HSE run on Li2Ta2SeTe3 [P3m1], at 1 GPa finished: CBM effective mass = 0.40 m0
GGA-PBEsol run on monoclinic ScO2 [C2/m], -2.4% biaxial strain in the (001) plane finished: CBM effective mass = 1.44 m0
GGA-PBEsol run on rhombohedral MgZnPbCrO6 [R3] (remark: doubtful) finished: CBM effective mass = 2.04 m0
GGA-PBEsol run on hexagonal Li2NbVS4 [P-6m2] finished: CBM effective mass = 0.88 m0